DFT results

[r²SCAN+rVV10] a shorted capacitor of wurtzite Al0.67Sc0.33N (0001) on Pt(111) and under Hf-ended HfN(111), 8 cation planes thick, ordered alloy with zigzag chains of the rarer cation, fcc Pt and rock-salt HfN strained to fit the film, abrupt single-domain model, polarized toward the top interface, at the interface that the polarization points toward (remark: not checked against measurements): density of atomic contacts across the interface between film-side Sc and electrode-side Hf = 10.9 per nm², minimum distance between Sc in the film and Hf in the electrode = 3.15 angstrom, average Sc(film)–Hf(electrode) contact distance = 3.15 angstrom